Simulation summary

Calculations on an O atom (bonded to 1 Ga and 2 Zn; 3.46 Å from the defect) at an O vacancy (charge 0; the missing O was bonded to 1 In, 1 Ga and 2 Zn; nearest metals Ga at 1.6 Å, Zn at 1.8 Å, In at 2.2 Å, Zn at 2.6 Å and Ga at 3.5 Å) in amorphous InGaZnO4 of low density (5.53 g/cm³) with DFT (r2SCAN) (remark: such values missed their lab check; a learned potential made the glass) yield a quadrupole coupling C_Q of ¹⁷O of 4.63 MHz and a field-gradient asymmetry η of 0.29.